Calculated properties

1. ordered LaZn2In0.5Al1.5 [P-4m2, tetragonal]: r2SCAN elastic modulus c11 132 GPa, elastic modulus c12 29.5 GPa, elastic modulus c13 58.8 GPa, elastic modulus c33 116 GPa, elastic modulus c44 57.5 GPa, elastic modulus c66 49.6 GPa
2. Sr2GaCmO5 [Fmmm]: r2SCAN Ga 4s orbital occupancy per atom 0.5, centre of gravity of the occupied Ga 4s states with respect to the top of the valence band -5.93 eV, Ga 4p orbital occupancy per atom 0.8, centre of gravity of the occupied Ga 4p states with respect to the top of the valence band -3.84 eV, Cm 6d electron count per atom (filled states) 1.2, centroid of the occupied Cm 6d PDOS (VBM set to zero) -2.75 eV